Calculations on V(SH)S(100) in Pm with r²SCAN yield a surface formation energy of 0.06 J/m^2. Calculations on the (010) surface of IrCdIn in Pmmm with r²SCAN yield a surface formation energy of 0.99 J/m^2. With r²SCAN, we obtain for the (021) surface plane of calcium palladium antimonide (Ca2Pd2Sb) in C2/c a surface formation energy of 0.90 J/m^2. With r²SCAN, we obtain for the (010) surface plane of CeFe2Al10 intermetallic in Cmcm a surface formation energy of 1.35 J/m^2. With r2SCAN+rVV10, we obtain for ordered AgGa0.5Al0.5Te2(102) in I-4 a surface formation energy of 0.46 J/m^2. Calculations on the (001) surface of Er2SnTe in I41/amd with r2SCAN+rVV10 yield a surface formation energy of 0.78 J/m^2. With r²SCAN, we obtain for the (021) surface plane of Y2Pd4Zn3 intermetallic in Cmce a surface formation energy of 1.27 J/m^2. With r²SCAN, we obtain for Sc2SbTe(10-11) in P6_3/mmc a surface formation energy of 0.81 J/m^2. Calculations on the (010) surface plane of Ca3Ni2Ga9 intermetallic in Immm (treated as non-magnetic) with r²SCAN yield a surface formation energy of 0.94 J/m^2. Calculations on the (111) surface of Sc3SiN in P4/mbm with r²SCAN yield a surface formation energy of 1.55 J/m^2. Calculations on the (112) surface plane of zirconium iron phosphide (ZrFeP) in Pnma with r2SCAN+rVV10 yield a surface formation energy of 2.06 J/m^2. Calculations on the (11-21) surface plane of Mg2TiIr3 intermetallic in P-3m1 with r²SCAN yield a surface formation energy of 2.41 J/m^2. Calculations on the (010) surface plane of titanium selenide (TiSe5) in Cmcm with r2SCAN+rVV10 yield a surface formation energy of 0.15 J/m^2. With r2SCAN+rVV10, we obtain for the (105) surface of NaPb4Se5 in Immm a surface formation energy of 0.36 J/m^2. Calculations on the (110) surface of Mo3Ir in Pm-3n with GGA-PBEsol yield a surface formation energy of 3.23 J/m^2. Calculations on the (10-10) surface of BiTa7O19 in P-6c2 with r²SCAN yield a surface formation energy of 1.13 J/m^2. Calculations on the (001) surface plane of cobalt(II) tellurite (CoTeO3) in Pnma with r²SCAN yield a surface formation energy of 0.32 J/m^2. Calculations on the (10-1) surface of WGeAs in C2/m with r²SCAN yield a surface formation energy of 1.39 J/m^2. With r2SCAN+rVV10, we obtain for the (411) surface of K2Pb2O3 in I213 (remark: perhaps lowered by a distortion) a surface formation energy of 0.58 J/m^2. Calculations on the (111) surface plane of lanthanum zinc oxide (La2ZnO4) in Cmce with r2SCAN+rVV10 yield a surface formation energy of 1.12 J/m^2. With r2SCAN+rVV10, we obtain for Sc6GaTe3S2(131) in C2/m a surface formation energy of 0.73 J/m^2. Calculations on the (211) surface plane of zirconium germanide (Zr5Ge4) in P4_12_12 with r²SCAN yield a surface formation energy of 1.82 J/m^2. Calculations on the (20-21) surface plane of niobium cobalt phosphide (Nb2Co12P7) in P-6 with r²SCAN yield a surface formation energy of 2.10 J/m^2. With r²SCAN, we obtain for the (001) surface plane of holmium silver telluride (HoAgTe2) in P-42_1m a surface formation energy of 0.37 J/m^2.